Simulation summary

HfTi2Ni4As4 (space group Pm, #6) was studied in r2SCAN, where its states at the Fermi level equals 0.23 per eV per atom.

Within r2SCAN, Ta4Ir5In (space group Pmmm, #47) is found to have a states at the Fermi level of 0.67 per eV per atom.

Within r2SCAN, LiHg3 (space group P63/mmc) is found to have a states at the Fermi level of 0.27 per eV per atom.

Within r2SCAN, Sr2NiSn6 (space group P-3m1, #164) is found to have a states at the Fermi level of 0.42 per eV per atom.

ScTiGa6 (space group P4/mmm, #123) was studied in r2SCAN, where its states at the Fermi level equals 0.32 per eV per atom.

Ba3Pt (space group Cmcm) was studied in r2SCAN+rVV10, where its states at the Fermi level equals 0.61 per eV per atom.

Within r2SCAN, LaC2 (space group C2/c, #15) is found to have a states at the Fermi level of 0.28 per eV per atom.

ordered CaGa0.5Al0.5 (space group P4/mmm, #123) was studied in r2SCAN, where its states at the Fermi level equals 0.43 per eV per atom.

ZrPd2Au (space group Pmmn, #59) was studied in r2SCAN, where its states at the Fermi level equals 0.39 per eV per atom.

BaCa2Au3 (space group Cmmm, #65) was studied in r2SCAN, where its states at the Fermi level equals 0.62 per eV per atom.

BiRu2O7 (space group I212121) was studied in r2SCAN, where its states at the Fermi level equals 0.17 per eV per atom.

Ca4Pd2Au3 (space group P-3m1) was studied in r2SCAN, where its states at the Fermi level equals 0.36 per eV per atom.

Ba2ZrO3 (space group Immm, #71) was studied in r2SCAN, where its states at the Fermi level equals 0.12 per eV per atom.

Within r2SCAN, V4WRh (space group C2/m, #12) is found to have a states at the Fermi level of 0.57 per eV per atom.

ScTiB3 (space group Cmcm, #63) was studied in r2SCAN, where its states at the Fermi level equals 0.35 per eV per atom.

TiVB4 (space group P6/mmm, #191) was studied in r2SCAN, where its states at the Fermi level equals 0.31 per eV per atom.

Li4Np3VSe8 (space group R-3m, #166) was studied in r2SCAN, where its states at the Fermi level equals 0.20 per eV per atom.

Within r2SCAN, ScPd2Zn10 (space group Fmmm, #69) is found to have a states at the Fermi level of 0.41 per eV per atom.

BaHfSb2 (space group R-3m, #166) was studied in r2SCAN+rVV10, where its states at the Fermi level equals 0.17 per eV per atom.

Ba2CuMgNi2F14 (space group P-1, #2) was studied in r2SCAN+U, where its states at the Fermi level equals 0.19 per eV per atom.

Sr2InGeSe5 (space group Cmc21, #36) was studied in r2SCAN+rVV10, where its states at the Fermi level equals 0.073 per eV per atom.

CuSi (space group Immm, #71) was studied in r2SCAN, where its states at the Fermi level equals 0.24 per eV per atom.

Within r2SCAN+rVV10, Nb3VSe8 (space group R-3m, #166) is found to have a states at the Fermi level of 0.31 per eV per atom.

Within r2SCAN+rVV10, TiMo2Se2S4 (space group P3m1) is found to have a states at the Fermi level of 0.048 per eV per atom.